{"formula": "YLuSi₂O₇", "sg": "C2", "case": "+0.8% uniaxial strain along [001]", "xc": "PET-MAD-S 1.6 (machine-learned potential)", "E_strain [meV per atom]": 0.318, "longitudinal stress in uniaxial tension (+) or compression (−) [GPa]": 1.000}
{"formula": "Ga2Al2BP5", "sg": "R3m", "case": "-3% uniaxial strain along [11-20]", "xc": "PET-OMat-S+D3(BJ) (machine-learned potential)", "E_strain [meV per atom]": 7.434, "longitudinal stress in uniaxial tension (+) or compression (−) [GPa]": -4.320}
{"formula": "KLaRu₂O₆", "sg": "Amm2", "case": "+4.5% biaxial strain in the (001) plane, other dimensions held", "xc": "MACE-MPA-0+D3(BJ) (machine-learned potential)", "E_strain [meV per atom]": 54.21, "average in-plane normal stress (+ tensile, − compressive) [GPa]": 14.26}
{"formula": "CoCu", "sg": "P6₃/mmc", "case": "+1.5% biaxial strain in the (0001) plane, other dimensions held", "xc": "MEAM (force field)", "E_strain [meV per atom]": 6.924, "average in-plane normal stress (+ tensile, − compressive) [GPa]": 6.088}
{"formula": "TaNb4P5", "sg": "P-6m2", "case": "+2% biaxial strain in the (0001) plane, other dimensions held", "xc": "PET-MAD-S 1.6 (machine-learned potential)", "E_strain [meV per atom]": 13.99, "average in-plane normal stress (+ tensile, − compressive) [GPa]": 6.822}
{"formula": "VWN₂", "sg": "Imm2", "case": "+2% biaxial strain in the (010) plane, other dimensions held", "xc": "PET-OMAD-S (machine-learned potential)", "E_strain [meV per atom]": 16.98, "average in-plane normal stress (+ tensile, − compressive) [GPa]": 14.01}
{"formula": "In₃BAs₄", "sg": "Pm", "case": "+4.5% uniaxial strain along [010], other dimensions held", "xc": "DFT-PBE", "E_strain [meV per atom]": 12.38, "longitudinal stress in uniaxial tension (+) or compression (−) [GPa]": 3.417}
{"formula": "PbSi₂C₃", "sg": "Imm2", "case": "+2.4% uniaxial strain along [010], other dimensions held", "xc": "DFT-PBE", "E_strain [meV per atom]": 8.063, "longitudinal stress in uniaxial tension (+) or compression (−) [GPa]": 8.424}
{"formula": "CuPt-ordered Ga₂PAs", "case": "-0.75% biaxial strain in the (11-20) plane", "xc": "DFT-PBE", "E_strain [meV per atom]": 1.277, "average in-plane normal stress (+ tensile, − compressive) [GPa]": -1.174}
{"formula": "InPb₄Te₅", "sg": "I4/mmm", "case": "-3% uniaxial strain along [100]", "xc": "DFT-PBEsol", "E_strain [meV per atom]": 4.203, "longitudinal stress in uniaxial tension (+) or compression (−) [GPa]": -1.406}
{"formula": "Sr₂MgMoO₆ (strontium magnesium molybdate)", "sg": "I4/m", "case": "-1.2% uniaxial strain along [100]", "xc": "DFT-PBEsol", "E_strain [meV per atom]": 1.115, "longitudinal stress in uniaxial tension (+) or compression (−) [GPa]": -2.453}
{"formula": "HfPtS₂Se₂", "sg": "Pm", "case": "+4.5% shear strain between [010] and [100]", "xc": "PET-OMAD-S+D3(BJ) (machine-learned potential)", "E_strain [meV per atom]": 3.117, "σ_shear [GPa]": 1.081}
{"formula": "Hg2Cd2S3Se", "sg": "P3m1", "case": "-0.5% biaxial strain in the (11-20) plane", "xc": "DFT-PBEsol", "E_strain [meV per atom]": 0.323, "average in-plane normal stress (+ tensile, − compressive) [GPa]": -0.350}
{"formula": "Zn₂SSe", "sg": "P3m1", "case": "-1.5% uniaxial strain along [11-20]", "xc": "DFT-PBE", "E_strain [meV per atom]": 1.333, "longitudinal stress in uniaxial tension (+) or compression (−) [GPa]": -1.232}
{"formula": "AlBN₂", "sg": "P3m1", "case": "+3% biaxial strain in the (0001) plane, other dimensions held", "xc": "PET-OMat-S (machine-learned potential)", "E_strain [meV per atom]": 26.12, "average in-plane normal stress (+ tensile, − compressive) [GPa]": 15.72}
{"formula": "YMnCo", "sg": "Imma", "case": "-1% biaxial strain in the (001) plane", "xc": "MACE-MPA-0 (machine-learned potential)", "E_strain [meV per atom]": 0.813, "average in-plane normal stress (+ tensile, − compressive) [GPa]": -0.819}
{"formula": "clinopyroxene-type lithium metavanadate", "case": "-1.5% uniaxial strain along [001]", "xc": "DFT-PBEsol", "E_strain [meV per atom]": 0.727, "longitudinal stress in uniaxial tension (+) or compression (−) [GPa]": -1.222}
{"formula": "Mg₂GeSiN₄", "sg": "Pc", "case": "+3% shear strain between [100] and [010]", "xc": "MACE-MPA-0 (machine-learned potential)", "E_strain [meV per atom]": 2.496, "σ_shear [GPa]": 2.311}
{"formula": "AgTlI2", "sg": "I4/mcm", "case": "+1% biaxial strain in the (001) plane", "xc": "DFT-PBEsol", "E_strain [meV per atom]": 0.654, "average in-plane normal stress (+ tensile, − compressive) [GPa]": 0.332}
{"formula": "In₂GaTe₂Se", "sg": "P3m1", "case": "-1.5% biaxial strain in the (0001) plane", "xc": "PET-OMAD-S (machine-learned potential)", "E_strain [meV per atom]": 2.506, "average in-plane normal stress (+ tensile, − compressive) [GPa]": -1.050}
{"formula": "Hf5ZrN6", "sg": "P-6m2", "case": "-3% biaxial strain in the (0001) plane", "xc": "PET-MAD-S 1.6 (machine-learned potential)", "E_strain [meV per atom]": 36.59, "average in-plane normal stress (+ tensile, − compressive) [GPa]": -18.48}
{"formula": "Cd₄ZnTe₅", "sg": "Imm2", "case": "-3% biaxial strain in the (001) plane", "xc": "bond-order (force field)", "E_strain [meV per atom]": 9.966, "average in-plane normal stress (+ tensile, − compressive) [GPa]": -1.611}
{"formula": "ZnSiN₂ (zinc silicon nitride)", "sg": "R3m", "case": "-3% biaxial strain in the (0001) plane", "xc": "optB88-vdW", "E_strain [meV per atom]": 23.86, "average in-plane normal stress (+ tensile, − compressive) [GPa]": -12.47}
{"formula": "Ga3AlO6", "sg": "Cm", "case": "-1.6% biaxial strain in the (100) plane", "xc": "MACE-MPA-0 (machine-learned potential)", "E_strain [meV per atom]": 4.206, "average in-plane normal stress (+ tensile, − compressive) [GPa]": -3.998}